DFT results

| Compound | Symmetry | System | Theory | d(B–N) of the most stretched bond at shear strain γ = 0% [Å] | d(B–N) of the most stretched bond at shear strain γ = 1.4% [Å] | d(B–N) of the most stretched bond at shear strain γ = 3.5% [Å] | d(B–N) of the most stretched bond at shear strain γ = 7% [Å] | d(B–N) of the most stretched bond at shear strain γ = 10.5% [Å] | d(B–N) of the most stretched bond at shear strain γ = 14% [Å] |
|---|---|---|---|---|---|---|---|---|---|
| B1 N1 | No. 216 | in shear on (111) along [11-2], other stresses relaxed | r2SCAN | 1.563 | 1.568 | 1.576 | 1.589 | 1.602 | 1.615 |